Calculated properties

interstitial C at the C54-TiSi2(001)/N-terminated TiN(111) coincidence interface, lowest-energy site, 1 solute per 1.38 nm² of interface area, 7:19 surface unit-cell matching, 4.2° relative rotation, TiN strains -3.1% and -3.6%, a ≤ b ≤ c axis order / r²SCAN (remark: an idealized interface, with no sites tried inside the TiN) / d_min(C-Si) at the C solute: 1.83 Å / d_min(C-Ti) at the C solute: 2.32 Å / QTAIM charge of the C solute: -2.68 e / Voronoi volume of the C solute: 10.9 Å³
substitutional C on an Si site at the coincidence interface between tetragonal MoSi2(110) and Ru(0001), most stable site, solute coverage 1 per 1.24 nm², surface-cell ratio 7:19, rotation angle 4.2°, Ru strain 1.6% and 1.3% / r²SCAN (remark: an idealized interface, with no sites tried inside the Ru) / d_min(C-Si) at the C solute: 1.91 Å / d_min(C-Ru) at the C solute: 2.04 Å / d_min(C-Mo) at the C solute: 2.31 Å / QTAIM charge of the C solute: -1.34 e / Voronoi volume of the C solute: 11.5 Å³